DFT results

With rev-vdW-DF2//r²SCAN+rVV10, we obtain for RuCp2 adsorbed on bare Ge(111), with adatoms and rest atoms (2×2) (coverage 0.60 per nm², intact) (remark: the same calculation in r2SCAN+rVV10 missed its lab check) an adsorption energy E_ads (negative = exothermic) of -0.59 eV.

With PBEsol, we obtain for the band of the twist of CH2 bonded to C and Si (mixed with the rock of CH3 bonded to C; the lower in wavenumber of 2 such; one mode per cell) at the reacting site after the step O-H* + Si(nPr)(OMe)3 → O-Si(nPr)(OMe)2* + MeOH on α-cristobalite SiO2(101) with 4.9 single silanols per nm² (1.6 nm² cell) (remark: not checked against measurements; the product may have lower forms) an IR intensity per cell from the dynamic dipole normal to the surface of 2.0 km/mol.

Calculations on a surface O atom (bonded to 2 Zr, and to Si of the adsorbate; level with the adsorbate-free surface's top heavy atom) beside intact adsorbed Si2H6 on bare monoclinic ZrO2(-111) (coverage 0.75 per nm²) with r²SCAN+rVV10 (remark: at best metastable, as a reacted form is lower) yield a shortest O-Zr bond distance of 2.08 Å, an O-Zr bond length (max) of 2.21 Å and an O(surface)-Si(adsorbate) bond distance of 1.72 Å.

With RPBE//rev-vdW-DF2, we obtain for H transfer from adsorbed CH3OH to the surface, leaving adsorbed CH3O, on Ir(211) already bearing 1.6 MeCp ligands per square nanometer (1.82 nm² cell) (remark: any barrier to entering the layer is left out) a saddle-point energy with respect to the gaseous reactant of 0.38 eV.

Calculations on an O atom (bonded to 4 In; to 3 In without the defect; 3.82 Å from the defect) at interstitial H (charge +1; as a hydroxyl; nearest metals Ga at 2.3 Å, Ga at 2.5 Å, In at 2.7 Å, In at 2.8 Å and Ga at 3.3 Å) in indium gallium oxide (amorphous, 1 In per 1 Ga) with r2SCAN (remark: not checked against measurements; a learned potential made the glass; includes a lasting rearrangement of the glass; without the cell's charged background, about 0.2 eV higher per unit of positive charge; with the core hole its sign may differ) yield an initial-state O 1s core-level binding energy shift relative to the O average in the defect-free film of 0.08 eV and a ΔE_B(O 1s, initial state) with respect to the same site in the defect-free cell of 0.51 eV.

Calculations on a pair made of a C dopant on an O site and a Nb dopant on a Hf site in monoclinic HfO2 (charge -2, spin 1/2, on the O site with 4 Hf at a mean 2.20 Å, about C1 symmetry, nucleus: C with 1 Nb at 1.99 Å and 3 Hf at 2.15 to 2.20 Å, part of the defect, 1.99 Å from the atom with the most spin) with r²SCAN on HSE06 geometries (remark: in a test radical the isotropic part was over 25% off the all-electron value) yield a carbon-13 contact hyperfine coupling of -12.2 MHz and a b(¹³C) (where A∥ = a + 2b) of -3.03 MHz.

With LAK on r²SCAN geometries, we obtain for a Ga atom (neighbours O at 1.83, 1.85 and 1.87 Å; H at 1.64 Å; nearest metal Ga at 2.98 Å; 1.64 Å from the defect) at an O vacancy holding two H (charge +2; as one H on metal and a hydroxyl; the missing O was bonded to 2 Ga and 1 Zn; nearest metals Ga at 1.8 Å, Zn at 1.9 Å, Ga at 2.8 Å, Ga at 3.2 Å and In at 3.5 Å) in a-InGaZnO (In:Ga:Zn = 10:1:1) (remark: such values missed their lab check; a learned potential made the glass) a C_Q (e²qQ/h) of ⁷¹Ga of -8.0 MHz and a quadrupolar asymmetry parameter η_Q of 0.53.

Calculations on Co at an interstitial site in Si (charge +1, 2 unpaired electrons, no free-carrier scattering, 1e20 defects/cm³) with HSE06 (partly with r²SCAN force constants) + T-matrix and Boltzmann transport (remark: the same calculation in r2SCAN missed its lab check on dopants that give free carriers; leaves out scattering by the defect's spin or reorientation) yield an average inverse relaxation time for phonon-defect scattering at 1 THz (force-constant change ΔK only) of 0.0025 ns⁻¹, an average inverse relaxation time for phonon-defect scattering at 1.5 THz (force-constant change ΔK only) of 0.016 ns⁻¹, an average inverse relaxation time for phonon-defect scattering at 2 THz (force-constant change ΔK only) of 0.069 ns⁻¹, an average inverse relaxation time for phonon-defect scattering at 3 THz (force-constant change ΔK only) of 1.1 ns⁻¹, an average inverse relaxation time for phonon-defect scattering at 4 THz (force-constant change ΔK only) of 15 ns⁻¹ and an average inverse relaxation time for phonon-defect scattering at 6 THz (force-constant change ΔK only) of 34 ns⁻¹.

Calculations on a free-standing (10-10) film of 10 cation layers cut from α (corundum, R-3c) Ga2O3 (indexed on a 5.0 × 5.0 × 13.4 Å cell, with 3 H2O taken up on each face per 67 Å² cell) with r²SCAN+rVV10 (remark: not checked against measurements) yield a surface stress component parallel to the 4.99 Å lattice vector (positive = tensile) of 0.59 N/m, a surface stress component perpendicular to the 4.99 Å axis (positive in tension) of 0.82 N/m and a magnitude of the surface stress f_xy (x along the 4.99 Å cell edge) of 0.38 N/m.

Calculations on the dissociation of adsorbed H2O2 into adsorbed OOH and H on (CH3)3CN-precovered Mo(110) (2.9 (CH3)3CN per nm²) (1.75 nm² cell) with r²SCAN+rVV10//rev-vdW-DF2 (remark: the same calculation in rev-vdW-DF2 missed its lab check on clean surfaces' barriers; only an estimate, as no saddle converged; a reactant or product has no intact minimum; the clean surface's cell may differ in width; the clean surface's value is doubtful) yield a difference in gas-referenced transition-state energy between the covered and clean surfaces (covered − clean) of -0.13 eV.

Calculations on the first-order saddle point on the gas-phase protolysis pathway from TaCl4F + HF to TaCl3F2 + HCl (singlet path) with ωB97X-D3(BJ) yield a r(H–Cl) for the bond being formed of 1.52 Å and a Mayer bond order between the bond-forming H and Cl atoms of 0.55.

Calculations on pyridine adsorbed on bare zinc-blende ZnS(110) (coverage 0.82 per nm², intact) with HSE06-D3//r²SCAN+rVV10 (remark: the same calculation in r2SCAN+rVV10 missed its lab check) yield an adsorption energy E_ads (negative = exothermic) of -1.34 eV.